First-principles data

## Mg3MnTe4 in Pmn21
r2SCAN+rVV10 results
phonon cut-off frequency ν_max: 283 cm-1
maximum longitudinal phonon frequency at the Gamma point: 282 cm-1
phonon band center: 151 cm-1
first-moment Debye temperature: 290 K
largest frequency gap in the phonon band structure: 62 cm-1
ZPE: 28.1 meV atom⁻¹

## HfH2Te in R3m
r2SCAN results
phonon cut-off frequency ν_max: 1321 cm-1
maximum longitudinal phonon frequency at the Gamma point: 1274 cm-1
phonon band center: 540 cm-1
first-moment Debye temperature: 1036 K
largest frequency gap in the phonon band structure: 279 cm-1
ZPE: 100.4 meV atom⁻¹

## CaGa2O4 in Fd-3m
r2SCAN results
phonon cut-off frequency ν_max: 719 cm-1
phonon band center: 348 cm-1
first-moment Debye temperature: 668 K
largest frequency gap in the phonon band structure: 24 cm-1
ZPE: 64.7 meV atom⁻¹
specific isochoric heat capacity cv at T = 298 K: 0.557 J/g·K

## Ho3Ag4Sn4 in Immm
r2SCAN results
remark: has imaginary modes
phonon cut-off frequency ν_max: 194 cm-1

## Li3BP2O8 in P-1
r2SCAN results
phonon cut-off frequency ν_max: 1271 cm-1
maximum longitudinal phonon frequency at the Gamma point: 1271 cm-1
phonon band center: 546 cm-1
first-moment Debye temperature: 1047 K
largest frequency gap in the phonon band structure: 124 cm-1
ZPE: 101.5 meV atom⁻¹

## RbTmO2 in R-3m
r2SCAN results
phonon cut-off frequency ν_max: 525 cm-1
maximum longitudinal phonon frequency at the Gamma point: 509 cm-1
phonon band center: 246 cm-1
first-moment Debye temperature: 472 K
largest frequency gap in the phonon band structure: 39 cm-1
ZPE: 45.7 meV atom⁻¹

## MnFe2F6 in P42/mnm
r2SCAN+U results
phonon cut-off frequency ν_max: 518 cm-1
maximum longitudinal phonon frequency at the Gamma point: 518 cm-1
phonon band center: 251 cm-1
first-moment Debye temperature: 482 K
largest frequency gap in the phonon band structure: 0 cm-1
ZPE: 46.7 meV atom⁻¹

## CrSiAsO in Pmc21
r2SCAN results
remark: may be too low, without LO-TO splitting
phonon cut-off frequency ν_max: 895 cm-1

## CuFeAsO6 in C2/c
r2SCAN+U results
phonon cut-off frequency ν_max: 718 cm-1
maximum longitudinal phonon frequency at the Gamma point: 715 cm-1
phonon band center: 413 cm-1
first-moment Debye temperature: 792 K
largest frequency gap in the phonon band structure: 0 cm-1
ZPE: 76.8 meV atom⁻¹

## AgCu2O2(SO4)2 in C2/m
r2SCAN results
remark: has imaginary modes; may be too low, without LO-TO splitting
phonon cut-off frequency ν_max: 1241 cm-1

## FeSbTe in P21/c
r2SCAN results
remark: may be too low, without LO-TO splitting
phonon cut-off frequency ν_max: 267 cm-1

## CaSb2Te4 in R-3m
r2SCAN+rVV10 results
phonon cut-off frequency ν_max: 226 cm-1
maximum longitudinal phonon frequency at the Gamma point: 226 cm-1
phonon band center: 101 cm-1
first-moment Debye temperature: 194 K
largest frequency gap in the phonon band structure: 0 cm-1
ZPE: 18.8 meV atom⁻¹